Simulation summary

At the PET-OMAD-S (machine-learned potential) level, TlInS2-II (R-3m) shows a shear modulus (Hill average) of 24.38 GPa, a Young's modulus (Hill average) of 63.37 GPa, an elastic constant C11 of 87.80 GPa, an elastic constant C12 of 37.72 GPa, an elastic constant C13 of 35.89 GPa and an elastic constant C33 of 80.05 GPa.

At the PBEsol on HSE06 bands + spin-orbit coupling level, trigonal ordered Mg$_{0.5}$Zn$_{0.5}$Se (P3m1) shows an electron mobility at 300 K (mean over directions) of 458.4 cm²/(V s), an electron mobility at 300 K (in the basal plane) of 481.3 cm²/(V s), an electron mobility at 300 K (along c) of 412.5 cm²/(V s), a hole mobility at 300 K (mean over directions) of 34.18 cm²/(V s), a hole mobility at 300 K (in the basal plane) of 41.83 cm²/(V s) and a hole mobility at 300 K (along c) of 18.87 cm²/(V s).